Calculated properties

r2SCAN on HSE06 geometries predicts that substitutional C on the N site in BN (space group F-43m) (charge 0, spin 1/2, about C3v symmetry) has a net spin on all the B atoms of 0.19 electrons, a net spin on all the C atoms of 0.34 electrons and a net spin on all the N atoms of 0.48 electrons.

HSE predicts that substitutional B on the Ga site in GaN (charge +1, spin 1/2, about C3v symmetry) has a net spin on all the B atoms of 0.00 electrons, a net spin on all the Ga atoms of -0.01 electrons and a net spin on all the N atoms of 1.01 electrons.